First-principles data

Mn1 Rh1 Te1 (space group No. 216) | LDA | density of states within about 0.2 eV of the Fermi level 0.405 states/eV per atom | mean Fermi velocity 4.941 10⁵ m/s | spin polarisation near the Fermi level 99.77 % | largest spin moment on one atom 3.576 μB
Ag1 Cu7 (space group No. 225) | WC | density of states within about 0.2 eV of the Fermi level 0.318 states/eV per atom
Al3 As1 Ga1 N3 (space group No. 156) | BEEF-vdW | density of states within about 0.2 eV of the Fermi level 0.140 states/eV per atom
Cs1 Hg2 (space group No. 74) | PBEsol | density of states within about 0.2 eV of the Fermi level 0.658 states/eV per atom
Hf1 S3 Te1 Zr1 (space group No. 156), +0.75% biaxial strain in the (0001) plane | OFR2 | density of states within about 0.2 eV of the Fermi level 0.203 states/eV per atom
Cu1 Pd2 Sn1 (space group No. 225), on the lattice of HfPd2Sn | r²SCAN-L | density of states within about 0.2 eV of the Fermi level 0.448 states/eV per atom | mean Fermi velocity 8.109 10⁵ m/s
Mg3 Pd4 Ta1 (space group No. 123), on the lattice of Mg3HfPd4 | mBEEF | density of states within about 0.2 eV of the Fermi level 0.619 states/eV per atom
S1 Sn2 (space group No. 194) | r²SCAN+rVV10 | density of states within about 0.2 eV of the Fermi level 0.378 states/eV per atom
SrRhSi3 (space group I4mm) | OFR2 | density of states within about 0.2 eV of the Fermi level 0.364 states/eV per atom
Zr2CO (space group R-3m), at 2 GPa | HSE06 | density of states within about 0.2 eV of the Fermi level 0.232 states/eV per atom | mean Fermi velocity 7.579 10⁵ m/s
Co1 Ni2 Pt1 (space group No. 123) | PBEsol | density of states within about 0.2 eV of the Fermi level 1.402 states/eV per atom | mean Fermi velocity 2.662 10⁵ m/s | spin polarisation near the Fermi level -70.29 % | shear modulus (Hill average) 114.2 GPa | Young's modulus (Hill average) 295.5 GPa | elastic constant C11 341.6 GPa
Ga2 Ir1 (space group No. 225) | AM05+SOC | density of states within about 0.2 eV of the Fermi level 0.421 states/eV per atom | mean Fermi velocity 8.400 10⁵ m/s